Calculated properties

1. Ac-Th-Bi compound Ac₃ThBi₄ (Pm3̄m): PBEsol logarithmic mean energy of the phonons that couple, with spin-orbit coupling 8.6 meV, product of λ and the phonons' mean square energy, with spin-orbit coupling 21 meV²
2. Hf3Nb7Cu4 (P4/mmm): r²SCAN density 10.06 g/cm³, energy above competing phases 29 meV/atom, cohesive energy 5.76 eV/atom, states at Fermi level 1.06 per eV per atom
3. ZrW₂N₄ (zirconium tungsten nitride) (Pbcn), spin-unpolarized: r²SCAN density 10.75 g/cm³, cohesive energy 6.95 eV/atom
4. AgInSiTe4 (I-4), temperature: 900, bands: hse06, carriers: electrons, doping: 19: AMSET without the carriers' screening of phonons (r²SCAN's bands fitted to HSE06's, with spin-orbit coupling) Seebeck coefficient with 10¹⁹ electrons per cm³ at 900 K by AMSET -438 μV/K, peak power factor with electrons at 900 K by AMSET 16.5 μW/(cm K²), peak power factor with electrons at 900 K by AMSET along the best axis 19.9 μW/(cm K²), ratio of the best axis's peak power factor with electrons at 900 K by AMSET to the worst axis's at that doping 2.0, peak figure of merit with electrons at 900 K for an assumed lattice 0.99
5. Ge₃SiS₈(100) (P4̄): r²SCAN+rVV10 (remark: may be polar) surface energy 0.7 J/m²
6. CdSb2S4 (C2/m): r²SCAN+rVV10 volume 27 Å³ per atom
7. MgIn2SnO6 (Ibca), temperature: 300, bands: hse06, carriers: electrons, doping: 19: derived from HSE06 and from r²SCAN's bands fitted to HSE06's (with spin-orbit coupling) calculated band gap with spin-orbit coupling 3.16 eV
8. Ta₂SiTe₄ (P2₁/c): HSE06 calculated least direct gap 0.68 eV
9. SrZnOS (P63mc): TASK calculated excess of the least direct gap over the band gap in TASK 0.00 eV
10. NaScTi₁₅O₃₂ (sodium scandium titanium oxide) (Pmm2): B3LYP volume 15 Å³ per atom
11. CsAsTe(112) (P4̄2₁c): r²SCAN+rVV10 surface energy 0.2 J/m²
12. Sc2MgB6 (P6/mmm): r²SCAN shear modulus 183 GPa, Young's modulus 412 GPa
13. In(TeO3)Br (Pmn21): r²SCAN calculated least direct gap 4.08 eV
14. TlIn₃P₄ (thallium indium phosphide) (P4̄3m), temperature: 300: r²SCAN+rVV10 lattice thermal conductivity in its best direction at 300 K by the Boltzmann equation in r2SCAN 21.28 W/(m K), mean lattice thermal conductivity with one isotope of each element at 300 K by the Boltzmann equation in r2SCAN 21.45 W/(m K), share of the heat-carrying phonons' scattering that is by four-phonon collisions at 300 K by the Boltzmann equation in r2SCAN 28.4 %, free path beyond which half of the heat is carried at 300 K by the Boltzmann equation in r2SCAN 172.6 nm, lattice thermal conductivity along a at 300 K by the Boltzmann equation in r2SCAN 21.28 W/(m K), lattice thermal conductivity along b at 300 K by the Boltzmann equation in r2SCAN 21.28 W/(m K)
15. trilead tetraoxide (Pb₃O₄) (Pbam): Boltzmann equation in r²SCAN share of the lattice thermal conductivity that is tunnelling between modes at 300 K by the Boltzmann equation in r2SCAN 15.25 %, ratio of the best direction's lattice thermal conductivity to the worst's at 300 K by the Boltzmann equation in r2SCAN 2.55, lattice thermal conductivity in its worst direction at 300 K by the Boltzmann equation in r2SCAN 1.19 W/(m K), mean width of the phonons, as a share of their frequency, at 300 K by the Boltzmann equation in r2SCAN 6.20 %, mean lattice thermal conductivity in r2SCAN at 300 K 1.93 W/(m K)
16. WIr2B6 (Cmcm): r²SCAN bulk modulus 318 GPa
17. Mn-Cu compound MnCu₃ (P4/mmm): r²SCAN magnetic moment 0.0 μB per atom
18. moly disilicide (MoSi₂) (Cccm), (131) slab: r²SCAN work function 4.4 eV; vs observed: MoSi2 (I4/mmm): work function = 4.73 eV
19. CaAlZr₆N₈ (calcium aluminum zirconium nitride) (R3m): r²SCAN contrast of the reflectance between polarisations at 800 nm 0 points
20. ZnBe₄Se₅ (zinc beryllium selenide) (I4̄m2): r²SCAN formation energy -0.9 eV per atom
21. brannerite-type magnesium metavanadate: DD-r²SCANH excess of the least direct gap over the band gap by DD-r2SCANH 0.01 eV
22. TaMn (Pm-3m), (110) surface, no spin: r²SCAN work function 4.7 eV
23. HfNb4Mo (P4/mmm), (103) surface: PBEsol surface energy 2.3 J/m²
24. Li₃YP₂ (lithium yttrium phosphide) (P3̄m1): TASK calculated excess of the least direct gap over the band gap in TASK 1.02 eV
25. Sr₃TiV₂O₉ (strontium titanium vanadium oxide) (P3̄m1), (011̄1) slab: r²SCAN surface energy 1.2 J/m²
26. MgZnSiO₄ (Pnma), temperature: 300: r²SCAN lattice thermal conductivity along c at 300 K by the Boltzmann equation in r2SCAN 5.44 W/(m K)
27. thionyl difluoride (SOF₂) (P2₁/c), (101) slab: r²SCAN+rVV10 surface energy 0.1 J/m²
28. chernovite-(Y) (yttrium orthoarsenate): r²SCAN calculated least direct gap 4.87 eV
29. Mn₃TiO₈ (manganese titanium oxide) (P1̄): PBEsol+U electronic permittivity 8.77, lowest optical vibration at Γ 129 cm⁻¹, highest vibration at Γ, with the longitudinal shift 785 cm⁻¹, static birefringence 2.24, lowest polar vibration 129 cm⁻¹
30. CsNi₂CoO₆ (cesium nickel cobalt oxide) (P3̄1m), (0001) slab, spin-unpolarized: r²SCAN+U+rVV10 surface energy 0.5 J/m²
31. Ag₂SiTe₂Se (Cmc2₁): r²SCAN+rVV10 volume 28 Å³ per atom
32. Ag₂ZnSiTe₄ (I4̄2m): r²SCAN+rVV10 shear modulus 16 GPa, Young's modulus 43 GPa